Calculated properties

At the r2SCAN+rVV10 level, HgIn4Te3 [I4/mcm] shows a bulk modulus B_0 of 37 GPa. According to HSE06, alpha-spodumene (LiAlSi2O6) has a clamped-ion dielectric permittivity ε(∞) of 2.71, a minimum optical phonon frequency at q = 0 of 129 cm-1 and a highest Γ-point phonon frequency including LO–TO splitting of 1219 cm-1. According to r2SCAN, a (102)-oriented surface of YWC2 [Pnma] has a surface formation energy of 1.92 J/m^2. According to r2SCAN, Pd4ZnAl3 [R3] has an average volume per atom of 14.4 A^3/atom.